Computed values

Within r²SCAN+rVV10, a free-standing (111) film of 6 cation layers cut from monoclinic (P21/c) HfO2 (bare, doped with 2 Gd for Hf and 1 O vacancy per 49 Å² cell, dopants in the outermost cation layer) (remark: not checked against measurements; the k-mesh can miss a band edge; 4f levels left out) is found to have a dopant-side surface ionization potential of 6.61 eV, an ionization energy at the surface far from the dopants of 6.93 eV, a dopant-side electron affinity of 2.33 eV, a depth of the conduction band minimum below the vacuum level of the far face of 2.65 eV and a calculated band-gap energy (counting any surface states) of 4.3 eV.

a free-standing (211) film of 5 cation layers cut from antipolar orthorhombic (Pbca) HfO2 (indexed on a 10.0 × 5.2 × 5.0 Å cell, with 4 × (O replaced by 2 F) on each face per 89 Å² cell) was studied in r²SCAN+rVV10 (remark: not checked against measurements; the k-mesh can miss a band edge), where its two-surface average ionization energy (IE) equals 8.30 eV, its electron affinity averaged over both surfaces equals 3.43 eV and its calculated band-gap energy (counting any surface states) equals 4.9 eV.